Calculated properties

CoPtCu2(1 1 0) surface (space group P4mm), 5.6 Å film
functional: DFT (PBEsol)
density of states within about 0.2 eV of the Fermi level: 1.047 states/eV per atom
spin polarisation near the Fermi level: -63.30 %
largest spin moment on one atom: 1.921 μB

IrPd5 (space group P-6m2)
functional: DFT (PBEsol)
density of states within about 0.2 eV of the Fermi level: 2.000 states/eV per atom
shear modulus (Hill average): 58.00 GPa
Young's modulus (Hill average): 160.3 GPa
elastic constant C11: 328.8 GPa
elastic constant C12: 201.6 GPa
elastic constant C13: 162.0 GPa

Pd8InGa2(0 0 1) surface (space group Immm), 6.1 Å film
functional: HSEsol
density of states within about 0.2 eV of the Fermi level: 0.294 states/eV per atom

W3Al8(1 0 0) surface (space group C2/m), 8.9 Å film
functional: DFT-LDA
density of states within about 0.2 eV of the Fermi level: 0.588 states/eV per atom